Q: What does r²SCAN give for cubic V₆RuPd (Pm3̄)?
A: The lattice constant a is 4.761 Å, the density is 7.898 g/cm³ and the mean distance to the nearest neighbour is 2.430 Å.

Q: What does PBEsol give for cubic RbTaF₃ (Pm3̄m) ((001) plane strained biaxially by -1.5%) (remark: doubtful)?
A: The energy relative to the unstrained cell is 2.652 meV/atom.

Task: estimate the r²SCAN result for tetragonal EuIr₂Ge₂ (I4/mmm).
Answer: volume 18 Å³/atom

Q: What does rev-vdW-DF2 give for orthorhombic PbAt₂ (Cmc2₁)?
A: The calculated band gap is 1.5 eV.

Task: estimate the r²SCAN result for orthorhombic Ca₂Y₂AgAuSe₂Te₄ (Amm2) (in the Sr₂Y₂AgAuSe₂Te₄ lattice) (remark: without LO-TO splitting).
Answer: top optical phonon 170 cm-1

Q: What does HSE06 give for CoPd5 (P-62m) (remark: doubtful: the run may have ended in a false, metastable or unconverged electronic or spin state)?
A: The volume is 15 Å³/atom.

Task: estimate the HSE06 result for triclinic CaLaZnNbO₆ (P1) (remark: doubtful).
Answer: mean electron mass 1.50 m_e

Task: estimate the PBEsol result for Cu2InScSe3S (P1).
Answer: volume 23 Å³/atom

Q: What does MS-B86bl give for cubic HgRhNiIn (F4̄3m) (in the MgRhNiIn lattice)?
A: The calculated band gap is 0.0 eV.

Q: What does DD-r2SCANH give for cubic Rb₂PtBr₆ (Fm3̄m) (in the Rb₂PtCl₆ lattice)?
A: The calculated band gap is 2.6 eV.

Q: What does HSE06 give for tetragonal MnFeZn₄ (P4/mmm)?
A: The density of states within about 0.2 eV of the Fermi level is 0.262 states/eV per atom, the spin polarisation near the Fermi level is -22.07 %, the shear modulus (Hill average) is 54.98 GPa, the Young's modulus (Hill average) is 136.7 GPa, the elastic constant C11 is 203.4 GPa and the elastic constant C12 is 14.10 GPa.

Q: What does rVV10 give for TlHgFCl2 (P21/m)?
A: The hole mass (harmonic mean over directions) is 1.442 m_e.

Q: What does SevenNet-l3i5 (machine-learned potential) give for monoclinic Rb₂TeBrCl₅ (Cm)?
A: The volume is 34 Å³/atom.

Task: estimate the LDA result for Ni4N (Pm-3m).
Answer: density of states within about 0.2 eV of the Fermi level 1.649 states/eV per atom, spin polarisation near the Fermi level -46.67 % and largest spin moment on one atom 0.615 μB

Task: estimate the r²SCAN result for rhombohedral AuFeO₂ (R3̄m).
Answer: volume 12 Å³/atom

Task: estimate the MACE-MPA-0 (machine-learned potential) result for tetragonal LuAg₂GaS₄ (I4̄).
Answer: bulk modulus 49 GPa